Calculated properties

Formula	Space group	System	Method	Remark	²⁹Si Fermi contact term [MHz]	Anisotropic part b of the silicon-29 hyperfine interaction (where A∥ = a + 2b) [MHz]
diamond cubic Si	Fd-3m	Au on Si's site next to interstitial Mn, charge 0, spin 2, about Cs symmetry, nucleus: Si with 4 Si at 2.32 to 2.36 Å, 4.83 Å from the atom with the most spin	PBEsol on HSE06 geometries	sensitive to the k-mesh; the isotropic part lacks core polarization	-14.1	-1.70
4H-SiC	-	complex of F substituting for C and Mg substituting for Si, 4H polytype, charge 0, spin 1/2, on the hexagonal site of C and the quasi-cubic site of Si, about C1 symmetry, nucleus: Si with 4 C at 1.86 to 1.89 Å, 2.93 Å from the atom with the most spin	r²SCAN on HSE06 geometries	this charge is never the stable one; the isotropic part lacks core polarization	-23.2	-1.96